Calculated properties

Compound, System, Method, Remark, Result
"Si(001)-(2×1):H surface, apart from the reacting sites", "reaction AsH2C(CH3)3(g) → AsHC(CH3)3* + H* (dissociative adsorption) at the two atoms of one dimer (bare Si and bare Si), 2.36 nm² surface cell", transition-state theory on RPBE//r²SCAN+rVV10, r2SCAN+rVV10 missed its lab check on barriers, "lg(k/s⁻¹), adsorbed state → TS, at 400 °C 10.8; lg(k/s⁻¹), adsorbed state → TS, at 600 °C 11.3; lg(k/s⁻¹), adsorbed state → TS, at 800 °C 11.6"
"hydroxylated (101) surface of α-cristobalite SiO2, 4.9 OH nm⁻², all single silanols", "reaction O-Mo(NtBu)2(NMe2)* + H → O-Mo(NtBu)2* + HNMe2 (ligand's removal by a hydrogen atom; following O-H* + Mo(NtBu)2(NMe2)2 → O-Mo(NtBu)2(NMe2)* + HNMe2; the grafted Mo is bonded to one O of the surface), 1.63 nm² surface cell", transition-state theory on RPBE//r²SCAN+rVV10, not checked against measurements; the surface has already gained unpaired spins, "lg(k/s⁻¹), adsorbed state → TS, at 100 °C 10.9; lg(k/s⁻¹), adsorbed state → TS, at 200 °C 11.3; lg(k/s⁻¹), adsorbed state → TS, at 300 °C 11.6; lg(k/s⁻¹), adsorbed state → TS, at 400 °C 11.9"